Simulation summary

r²SCAN+rVV10 run on initially clean Ir(111) after adsorption of 3.9 F atoms per nm², simulation cell with a 0.76 nm² cross-section parallel to the surface (remark: from a provisional projection) finished: average ICOHP of the F-Ir bonds for added F coordinated to 1 Ir = -4.01 eV, mean F-Ir bond order (ICOBI) for added F bonded to 1 Ir = 0.46